Simulation summary

We ran harmonic transition-state theory on RPBE//rev-vdW-DF2 on the dissociation of adsorbed NH3 into NH2* and H* on Ru(10-15) bearing 1.2 2,4-dimethylpentadienyl per nm² (1.69 nm² cell, dmpd: 2,4-dimethylpentadienyl) and found that its log10(k_f/s⁻¹) at 200 °C is 2.3, its log10(k_f/s⁻¹) at 300 °C is 4.1, its log10(k_f/s⁻¹) at 400 °C is 5.3 and its log10 of the reverse rate constant in s⁻¹ at 300 °C, per site at unit coverages is -0.7.

We ran harmonic transition-state theory on r2SCAN+rVV10//rev-vdW-DF2 on the reaction Rh(CH2CHCHCH2)(Cp)* → Rh(CH2CHCHCH)(Cp)* + H* on Rh(111) precovered with 10.2 O per nm² (1.57 nm² cell) (remark: the same calculation in rev-vdW-DF2 missed its lab check on clean surfaces' barriers; an adsorbate's ring lies on the surface, and has nearly left its metal; the slab's lower magnetic state isn't used; may be too fast, as any rise to the separated fragments isn't counted) and found that its log10(k_f/s⁻¹) at 200 °C is -4.8, its log10(k_f/s⁻¹) at 300 °C is -1.4 and its log10(k_f/s⁻¹) at 400 °C is 1.0.

When the reaction RuF(a) → Ru(a) + F(a) on RuAl(110) with a mixed Al/Ru termination is calculated with harmonic transition-state theory on rev-vdW-DF2 (remark: this method missed its lab check on barriers; the saddle has no imaginary mode on a rigid slab), the log10(k_f/s⁻¹) at 200 °C is 8.0, the log10(k_f/s⁻¹) at 300 °C is 8.8, the log10(k_f/s⁻¹) at 400 °C is 9.3 and the log10 of the reverse rate constant in s⁻¹ at 300 °C, per site at unit coverages is 10.9.

When Co(CH3NC(CH3)NCH3)* → Co* + CH3NC(CH3)NCH3* on CoSi2(110) (mixed Co/Si termination) (Me-amd: N,N'-dimethylacetamidinate) is calculated with harmonic transition-state theory on rev-vdW-DF2 (remark: this method missed its lab check on barriers), the log10(k_f/s⁻¹) at 200 °C is 7.7, the log10(k_f/s⁻¹) at 300 °C is 8.6, the log10(k_f/s⁻¹) at 400 °C is 9.2 and the log10 of the reverse rate constant in s⁻¹ at 300 °C, per site at unit coverages is 4.5.

We ran harmonic transition-state theory on RPBE//rev-vdW-DF2 on the reaction cyclo[CCHCH2CH2CHCHCHCH]* → cyclo[CCHCH2CHCHCHCHCH]* + H* on Al/Cu-terminated θ-CuAl2(101) (remark: the barrier may be too low, as DFT didn't follow the whole path) and found that its log10(k_f/s⁻¹) at 200 °C is -0.3, its log10(k_f/s⁻¹) at 300 °C is 2.1, its log10(k_f/s⁻¹) at 400 °C is 3.8 and its log10 of the reverse rate constant in s⁻¹ at 300 °C, per site at unit coverages is 3.1.

We ran harmonic transition-state theory on optB88-vdW//rev-vdW-DF2 on cyclo[CH(SiH3)CHCHCHCH]* → cyclo[CH(SiH2)CHCHCHCH]* + H* on the Si-terminated (110) surface of Mo5Si3 (remark: the same calculation in rev-vdW-DF2 missed its lab check on barriers; it probably has a faster way to split; no saddle was found on the path) and found that its log10(k_f/s⁻¹) at 200 °C is 11.6, its log10(k_f/s⁻¹) at 300 °C is 12.0, its log10(k_f/s⁻¹) at 400 °C is 12.2, its log10 of the reverse rate constant in s⁻¹ at 300 °C, per site at unit coverages is 4.2 and its log10 of the reactive sticking probability at 300 °C is 0.0.

When the reaction Mo((CH3)3CN)2(N(CH3)2)2* → Mo((CH3)3CN)(N(CH3)2)2* + (CH3)3CN* on Si-terminated tetragonal MoSi2(112) precovered with 3.6 I per nm² (1.65 nm² cell) is calculated with harmonic transition-state theory on rev-vdW-DF2 (remark: this method missed its lab check on clean surfaces' barriers; the surface itself rearranges; may be too fast, as any rise to the separated fragments isn't counted), the log10(k_f/s⁻¹) at 200 °C is -11.0, the log10(k_f/s⁻¹) at 300 °C is -6.9, the log10(k_f/s⁻¹) at 400 °C is -4.0 and the log10 of the reactive sticking coefficient at 300 °C, neglecting site blocking by the layer is -9.4.

When CH3C(CH3)NCH* → CH3C(CH2)NCH* + H* on the Ni/Si-terminated NiSi(010) surface (lattice parameters b < a < c) is calculated with harmonic transition-state theory on optB88-vdW//rev-vdW-DF2 (remark: the same calculation in rev-vdW-DF2 missed its lab check on barriers), the log10(k_f/s⁻¹) at 200 °C is 5.4, the log10(k_f/s⁻¹) at 300 °C is 6.8, the log10(k_f/s⁻¹) at 400 °C is 7.8 and the log10 of the reverse rate constant in s⁻¹ at 300 °C, per site at unit coverages is 4.3.

When the reaction Ni(tmeda)Cl2* + Al* → Ni(tmeda)Cl* + AlCl* on Al-terminated NiAl(100) (tmeda: tetramethylethylenediamine) is calculated with harmonic transition-state theory on rev-vdW-DF2 (remark: this method missed its lab check on barriers; the barrier may be too low, as DFT didn't follow the whole path; the barrier may be far too high, as the path may not begin at the reactant's lowest pose), the 200 °C forward rate constant per site at unit coverages, log10(k/s⁻¹) is 2.3, the 300 °C forward rate constant per site at unit coverages, log10(k/s⁻¹) is 4.4, the 400 °C forward rate constant per site at unit coverages, log10(k/s⁻¹) is 5.9 and the log10 of the reverse rate constant in s⁻¹ at 300 °C, per site at unit coverages is 3.9.

We ran harmonic transition-state theory on RPBE//rev-vdW-DF2 on the dissociation of adsorbed MoO2Br2 into adsorbed MoO2Br and Br on NH-precovered Mo(321) (12.6 NH per nm²) (1.11 nm² cell) (remark: it may split as it lands; a ligand has nearly left the adsorbed molecule; may be too fast, as any rise to the separated fragments isn't counted) and found that its log10(k_f/s⁻¹) at 200 °C is 12.4, its log10(k_f/s⁻¹) at 300 °C is 12.4 and its log10(k_f/s⁻¹) at 400 °C is 12.4.

When TaBr5* dissociation into TaBr4* and Br* on Si-terminated TaSi2(10-12) with 6.5 preadsorbed I atoms per nm² (1.53 nm² cell) is calculated with harmonic transition-state theory on RPBE//rev-vdW-DF2 (remark: the surface itself rearranges; an adsorbed state may be short-lived; the layer rearranges into a higher form than its reference, and a lower one may exist; the search may have missed a lower arrangement of the layer; only an estimate, as no saddle converged; may be too fast, as any rise to the separated fragments isn't counted; the reactant is unbound in this method, so this means little), the log10(k_f/s⁻¹) at 200 °C is -6.8, the log10(k_f/s⁻¹) at 300 °C is -3.4 and the log10(k_f/s⁻¹) at 400 °C is -1.0.

When Zr(CH3)2* + H* → Zr(CH3)* + CH4* at the Si-terminated (021) facet of ZrSi2, Miller indices referred to axes c < a < b is calculated with harmonic transition-state theory on rev-vdW-DF2 (remark: this method missed its lab check on barriers; the saddle is only one stage's, and another may be higher; DFT didn't follow the whole path), the 200 °C forward rate constant per site at unit coverages, log10(k/s⁻¹) is 1.7, the 300 °C forward rate constant per site at unit coverages, log10(k/s⁻¹) is 3.8, the 400 °C forward rate constant per site at unit coverages, log10(k/s⁻¹) is 5.2 and the log10 of the reverse rate constant in s⁻¹ at 300 °C, per site at unit coverages is 2.3.